DFT results

formula & method & remark & activation barrier relative to the adsorbed reactant [eV] \\
\hline
CHCHO(ads) → HCO(ads) + CH(ads) on Ru(0001) & RPBE//rev-vdW-DF2 & - & 0.52 \\
elementary step MoI$_{2}$* + * → MoI* + I* on Mo(321) & r²SCAN+rVV10//rev-vdW-DF2 & the same calculation in rev-vdW-DF2 missed its lab check; DFT didn't follow the whole path & 0.28 \\